First-principles data

## InGa4AlN6 [P3m1], neutral Ga vacancy (site 4 of 4), 36-atom cell
GGA-PBEsol results
mean outward shift of the defect site's first shell of neighbours: 0.211 Å
largest shift of a host atom: 0.307 Å

## hexagonal TlGaSe$_{2}$ (thallium gallium diselenide) [P$\bar{6}$m2], neutral Tl on the Ga site ($\mathrm{Tl_{Ga}}$), 32 atoms per supercell
PBE+D3(BJ) results
mean outward shift of the defect site's first shell of neighbours: 0.190 Å
largest shift of a host atom: 0.366 Å

## Cu [Fm-3m], neutral Cu vacancy, 27-atom cell
GGA-PBEsol results
mean outward shift of the defect site's first shell of neighbours: -0.026 Å
largest shift of a host atom: 0.026 Å

## monoclinic MgHgZn$_{3}$S$_{5}$ [Cm], neutral Hg on the Zn site ($\mathrm{Hg_{Zn}}$) (site 3 of 3), 30 atoms per supercell
GGA-PBEsol results
mean outward shift of the defect site's first shell of neighbours: 0.176 Å
largest shift of a host atom: 0.212 Å

## rutile-type ruthenium dioxide, neutral missing O atom ($\mathrm{v_{O}}$), 24 atoms per supercell
GGA-PBEsol results
mean outward shift of the defect site's first shell of neighbours: -0.011 Å
largest shift of a host atom: 0.039 Å

## CaCo2P2 [I4/mmm], neutral Co-on-P antisite, 25-atom cell
GGA-PBE results
mean outward shift of the defect site's first shell of neighbours: 0.012 Å
largest shift of a host atom: 0.095 Å

## C15 TiCo$_{2}$ [Fd$\bar{3}$m], neutral Ti on the Co site ($\mathrm{Ti_{Co}}$), 24 atoms per supercell
GGA-PBEsol results
mean outward shift of the defect site's first shell of neighbours: 0.019 Å
largest shift of a host atom: 0.086 Å

## VTaSe4 [P-6m2], neutral Se vacancy (next to 3 V), under -0.8% of biaxial strain in the (0001) plane, 24-atom cell
PBE+D3(BJ) results
mean outward shift of the defect site's first shell of neighbours: 0.260 Å
largest shift of a host atom: 0.665 Å

## In2GeSiO7 [Cm], neutral In vacancy, 33-atom cell
GGA-PBEsol results
mean outward shift of the defect site's first shell of neighbours: 0.322 Å
largest shift of a host atom: 0.656 Å

## rhombohedral InGaZnO$_{4}$ (IGZO) [R3m], neutral missing O atom ($\mathrm{v_{O}}$) (next to 3 In and 1 Zn), 28 atoms per supercell
GGA-PBE results
mean outward shift of the defect site's first shell of neighbours: -0.087 Å
largest shift of a host atom: 0.253 Å

## orthorhombic InAlAsSb [Pmm2], neutral Sb on the Al site ($\mathrm{Sb_{Al}}$), 32 atoms per supercell
GGA-PBE results
mean outward shift of the defect site's first shell of neighbours: 0.230 Å
largest shift of a host atom: 0.366 Å

## orthorhombic Si$_{4}$CGe$_{3}$ [Amm2], neutral missing C atom ($\mathrm{v_{C}}$), 32 atoms per supercell
GGA-PBE results
mean outward shift of the defect site's first shell of neighbours: -0.025 Å
largest shift of a host atom: 0.293 Å

## GeSi5N8 [Pm], neutral Si vacancy (site 2 of 5), 28-atom cell
GGA-PBE results
mean outward shift of the defect site's first shell of neighbours: 0.082 Å
largest shift of a host atom: 0.147 Å

## In4N3P [P-43m], neutral P vacancy, 32-atom cell
r²SCAN results
mean outward shift of the defect site's first shell of neighbours: -0.224 Å
largest shift of a host atom: 0.224 Å

## trigonal Ge$_{2}$SbGaTe$_{5}$ [P3m1], neutral missing Sb atom ($\mathrm{v_{Sb}}$), 36 atoms per supercell
rev-vdW-DF2 results
mean outward shift of the defect site's first shell of neighbours: -0.041 Å
largest shift of a host atom: 0.259 Å

## rhombohedral CdHgAsI [R3m], neutral I on the Hg site ($\mathrm{I_{Hg}}$), 28 atoms per supercell
GGA-PBE results
mean outward shift of the defect site's first shell of neighbours: 0.481 Å
largest shift of a host atom: 0.527 Å